Computed values

At the DFT-LDA level, SiGe7 (space group P-43m) (+0.8% biaxial strain in the (111) plane) shows a mean atomic volume of 21.8 Å³ per atom.
According to GGA-PBE, MgPbC2N4 (space group C2/m) has an orientationally averaged effective hole mass (harmonic average) of 0.441 m_0.
According to GGA-PBE, SnPbNa2O4 (space group No. 187) (at 10 GPa) has an a-axis length of 3.872 Å, a lattice constant c of 9.046 Å, a ρ_calc of 6.163 g cm⁻³, a mean nearest-neighbour (NN) spacing of 2.138 Å, a smallest first-neighbour distance of lead of 2.235 Å and a longest Pb–neighbour distance in the first coordination sphere of 2.235 Å.
According to MACE-MPA-0 (machine-learned potential), MnHfSr2O6 (space group No. 123) (remark: not the ground state) has a Voigt–Reuss–Hill shear modulus of 95.42 GPa, a Hill-averaged Young's modulus of 236.0 GPa, a C11 of 306.4 GPa, a C12 of 74.67 GPa, a C13 of 70.84 GPa and a C33 of 298.6 GPa.